Q: What does DFT (PBE) give for Pb2Cd2AgAu in F222, no. 22?
A: The cell volume per atom is 24.4 Å^3/atom.

Task: estimate the MACE-MPA-0 (machine-learned potential) result for Al2Ga3InN6 in Cm, no. 8 (uniaxial [100] strain of +2%).
Answer: cell volume per atom 12.1 Å^3/atom